Calculated properties

Within DFT (PBEsol), FeTi2N (P63/mmc, hexagonal) (in the Hf2FeN lattice) is found to have a degree of spin polarisation around E_F of -13.76 %, a max. atomic spin moment m_s of 2.088 Bohr magnetons and a μ_orb of the most magnetic element of 0.081 Bohr magnetons. Within DFT (PBEsol), Ru2ScAs2 (I4/mmm, tetragonal) is found to have a cell volume per atom of 16.5 Å3/atom. Within r2SCAN meta-GGA, hP12-WB2 (P63/mmc) is found to have a mean density of states in a window of roughly ±0.4 eV centred on E_F of 0.259 states/eV per atom, a G_H of 233.8 GPa, an aggregate Young's modulus Y (VRH) of 569.5 GPa, an elastic stiffness constant C11 of 614.5 GPa, an elastic stiffness constant C12 of 153.5 GPa and an elastic stiffness constant C13 of 200.9 GPa. ScRhGa (Pnma) was studied in r2SCAN meta-GGA, where its cell volume per atom equals 16.9 Å3/atom.